Simulation summary

DD-PBE0 on HSE06 geometries gives C on O's site next to Sc on Hf's site in monoclinic HfO2 (P21/c) (charge +1, spin 1, on the O site with 3 Hf at a mean 2.08 Å, about C1 symmetry, nucleus: O with 4 Hf at 2.16 to 2.29 Å, 2.65 Å from the atom with the most spin) (remark: the ground state is unsure) a ¹⁷O hyperfine coupling (Axx + Ayy + Azz)/3 of -5.05 MHz, a ¹⁷O anisotropic hfi parameter (A∥ − a)/2 of -2.02 MHz, a ¹⁷O NQCC of -0.77 MHz and a N↑ − N↓ in the atom's Voronoi cell of 0.028 electrons. DFT (PBEsol) gives the band of the skeletal bend at C bonded to three C and O (mixed with the skeletal bend at Hf bonded to two Cl and three O; rock of CH3 bonded to C; one mode per cell) at the reacting site after the step O-HfCl3* + tBuOH → O-HfCl2(OtBu)* + HCl (earlier: HfCl4 binds at O-H and loses Cl as HCl) on (101) surface of α-cristobalite SiO2 with 4.9 Q³ silanols/nm² (1.6 nm² cell) (remark: such values missed their lab check in r2SCAN+rVV10; the product may have lower forms) an ω_harm of 463 cm-1.